At the r2SCAN with HSE06 band edges level, substitutional beryllium on the boron site (BeB) in Ba7ZrB6O18 [R-3] shows a N_unpaired (q = +1) of 0.00, a N_unpaired (q = 0) of 1 and a N_unpaired (q = -1) of 0.00.

According to r2SCAN+rVV10, a random mixed crystal of SnxCa1−xTe (x = 0.756) [Fm-3m] has a volume of 32 Å³ per atom.

At the PBE0 level, an oxygen–silicon divacancy (VO–VSi) in α-quartz SiO2 [P3_221] shows a (-1/0) acceptor level above the valence band of 4.21 eV.

According to r2SCAN+U, a neutral O vacancy in La2NiRuO6 [P21/c] (site 4e at 0.25 0.7 0.04, O-rich) has a net magnetic moment change Δμ of 0.0 μB.

According to r2SCAN+rVV10 with HSE06 band edges, a vacant fluorine site (VF) in C32H22F10N2O6 [P-1] (2i, frac. coords. 0.4 0.01 0.69, atomic μ fixed by the host's decomposition phases) has a ΔHf (EF = E_VBM + Eg/2) of 1.62 eV.

At the HSE06 level, the yttrium-vacancy pair (YAl–VAl) in wurtzite AlN [P6_3mc] (remark: Y_Al–v_Al can rearrange into a lower defect; v_Al can rearrange into a lower defect) shows a complex binding energy ((Y_Al-Va_Al)^{0} formed from Y_Al^{0} + Va_Al^{0}, positive = bound) of 0.19 eV, a complex binding energy ((Y_Al-Va_Al)^{-1} formed from Y_Al^{0} + Va_Al^{-1}, positive = bound) of 0.54 eV, a complex binding energy ((Y_Al-Va_Al)^{-2} formed from Y_Al^{0} + Va_Al^{-2}, positive = bound) of 0.65 eV and a complex binding energy ((Y_Al-Va_Al)^{-3} formed from Y_Al^{0} + Va_Al^{-3}, positive = bound) of 0.66 eV.

According to HSE06, a random alloy of Bi1.5Sb0.5S3 [Pnma] has a calculated band gap with SOC of 1.53 eV, a calculated direct gap Eg^dir of 2.07 eV, a calculated bowing parameter b of the energy gap of 0.40 eV and a bowing parameter b (with SOC) of 0.59 eV.

According to HSE06, substitutional fluorine on the oxygen site (FO) in Ti4BaO9 [Pmmn] (Wyckoff position 4e at (0.25, 0.6, 0.94)) (remark: further charges may be stable) has a ZPL position for hole capture by a center of charge 0 of 3.81 eV, a lattice relaxation energy for hole capture by the 0 charge state of 1.08 eV, an average phonon energy ⟨ħω⟩ for hole trapping at a defect of charge 0 of 85 meV, a lower bound to the Huang-Rhys S factor for hole capture at a centre in charge state 0 of 12.7, a classical activation energy for non-radiative capture of a hole by the defect with charge 0 of 1.72 eV and a luminescence peak if a centre of charge 0 captures a hole radiatively of 2.73 eV.